compound	case	theory	remark	total energy difference with respect to the wurtzite-phase film [meV per formula unit]
layered hexagonal (held flat) AlN with Ca on 16.7% of the cation sites and Si on 16.7% of the cation sites	clamped to the wurtzite phase's (0001) plane at +2% biaxial strain, one quasi-random Al32Ca8Si8N48 cell	r2SCAN	not checked against measurements	373.9
layered hexagonal GaN alloyed with Gd (33.3% of the cation sublattice), flat layers imposed	clamped to the wurtzite phase's (0001) plane at +2% biaxial strain, one quasi-random Ga32Gd16N48 cell	r2SCAN	not checked against measurements	280.8
layered hexagonal phase of AlN containing calcium at 8.33% and hafnium at 8.33% of the cation sites, constrained to stay flat	clamped to the wurtzite phase's (0001) plane at +2% biaxial strain, one quasi-random Al40Ca4Hf4N48 cell	HSE06 on r2SCAN+rVV10 geometries	not checked against measurements	236.8
layered hexagonal (held flat) AlN with Zn on 16.7% of the cation sites and Ti on 16.7% of the cation sites	clamped to the wurtzite phase's (0001) plane at +1% biaxial strain, one quasi-random Al32Zn8Ti8N48 cell	PBEsol	not checked against measurements	228.3
layered hexagonal phase of GaN containing zinc at 8.33% and hafnium at 8.33% of the cation sites, constrained to stay flat	clamped to the wurtzite phase's (0001) plane at -2% biaxial strain, one quasi-random Ga40Zn4Hf4N48 cell	HSE06 on r2SCAN+rVV10 geometries	not checked against measurements	555.1
Al0.75Sc0.25N in the flat-layer P6_3/mmc-type hexagonal structure (planarity imposed), cation sites 6.25% occupied by Hf and 2.08% vacant for charge neutrality	clamped to the wurtzite phase's (0001) plane at 0% biaxial strain, one quasi-random Al32Sc12Hf3N48 cell	LDA	not checked against measurements	151.8